crystal  symmetry  system  theory  remark  result
Br3CaSbSr2  P4/mmm, no. 123  -  r²SCAN+D4  -  static k value 13.4
GdO2Sc  R-3m, no. 166  at a pressure of 12 GPa  DFT-PBEsol  without LO-TO splitting  highest Γ-point phonon frequency 679 cm^-1
Fe2RuZn3  P4/mmm, no. 123  at the lattice parameters of Fe2RuAl3  hybrid DFT (HSE06)  doubtful: it relaxed to a cell whose proportions differ from the given one's by over 8%  magnetization M 1.06 Bohr magnetons per atom
CdO3SnZn  P-3m1, no. 164  -  HISS  -  V/N 12.7 A^3/atom
N2SiZn  R3m, no. 160  strained +4.5% in shear between [1-100] and [0001]  hybrid DFT (HSE06)  -  calculated E_gap 2.01 eV
Al4GaP5  I-4, no. 82  at the lattice parameters of GaAl4As5  DFT (r2SCAN)  -  avg. NN distance r_NN 2.457 Å; average nearest-neighbor distance at the 4-coordinate P site 2.458 Å
HfSnSe2Te2  C2/m  -  HSE06+D3(BJ)  -  ΔH_f -0.73 eV atom⁻¹
Ba2HfS2Se2  I4/mmm, no. 139  +2.4% equibiaxial strain in (001), other strain components zero  hybrid DFT (HSE06)  -  calculated lowest direct band-gap energy E_dir 1.585 eV; strain-induced change in total energy 14.63 meV/atom; half-trace of the in-plane stress tensor (compression negative) 3.171 GPa
Cl2HTl  R-3m, no. 166  -  DFT (LDA)  -  static k value 14.5
AuGaTe2  I-42d, no. 122  -  PET-OMat-S+D3(BJ) (machine-learned potential)  -  bulk modulus B_0 53 GPa
w-BN  P63mc  -2.4% uniaxial strain along [1-100]  GFN1-xTB (tight binding)  -  strain-induced change in total energy 9.566 meV/atom; uniaxial tensile stress (negative in compression) -21.86 GPa
Br2Cl4HfK2  I4/m, no. 87  -  DFT (r2SCAN)  -  V/N 30.0 A^3/atom
Ga2InP3  I-4m2, no. 119  under biaxial strain of +1.2% in the (001) plane  hybrid DFT (HSE06)  -  V/N 22.3 A^3/atom
Al5NbTi2  I4/mmm, no. 139  -  DFT-PBEsol  -  ΔH_f -0.40 eV atom⁻¹
D022 Ni3V  -  +0.8% strain applied along the [001] axis  CHGNet 0.3.0 (machine-learned potential)  -  strain-induced change in total energy 0.136 meV/atom; uniaxial tensile stress (negative in compression) 0.471 GPa
HfS4Sr2  I4/mmm, no. 139  -  DFT-PBEsol  doubtful  CBM effective mass 0.22 m_0